Calculated properties

An O atom (bonded to 1 In and 2 Ga; 2.65 Å from the defect) at an O vacancy (charge 0; the missing O was bonded to 2 In, 1 Ga and 1 Zn; nearest metals In at 1.8 Å, Zn at 1.9 Å, Ga at 2.2 Å, In at 2.7 Å and Zn at 3.2 Å) in amorphous InGaZnO4 (a-InGaZnO4) was studied in DFT (r2SCAN) (remark: such values missed their lab check; a learned potential made the glass), where its ¹⁷O quadrupolar coupling constant C_Q equals 5.95 MHz and its η (EFG) equals 0.69.